Computed values

Within r2SCAN+rVV10, RaAg4Sn2Sb2 (I4/mmm, tetragonal) is found to have an enthalpy of formation of -0.20 eV per atom.

Sr2CuO3 (Pmmm, orthorhombic) was studied in r2SCAN meta-GGA, where its enthalpy of formation equals -2.29 eV per atom.